Computed values

HSE predicts that a (11-20)-oriented AlGaPdLa surface (R3m) (6.4 Å slab) has a density of states N(E) averaged over approximately EF ± 0.2 eV of 0.624 states/eV per atom.
GGA-PBEsol gives Co incorporated on the Pt sublattice (site 1 of 2) in Al16Pt7Ti6 (Fm-3m) (site fraction 1/7) a density of states N(E) averaged over approximately EF ± 0.4 eV of 0.358 states/eV per atom.